First-principles data

When Tc replacing Ti in rutile titanium dioxide (charge 0, spin 3/2, about D2h symmetry, nucleus: Tc with 6 O at 1.99 to 2.00 Å, part of the defect and with the most spin) is calculated with HSE06 (remark: transition-metal guests' couplings missed their lab check; the orbital term is left out, and may be large), the isotropic ⁹⁹Tc hyperfine coupling a is -330 MHz and the axial ⁹⁹Tc hyperfine coupling b (A∥ = a + 2b) is 3.73 MHz.